crystal  space group  method  remark  net magnetization [μB/atom]
CoRaF6  R-3m  r2SCAN+U  -  0.00
V3CaO8  C2/m  r2SCAN+U+rVV10  the magnetic order is undecided  0.08
SnHfO4  Cmmm  r2SCAN  -  0.00
H6SiC3ONF5  Pnma  r2SCAN  -  0.00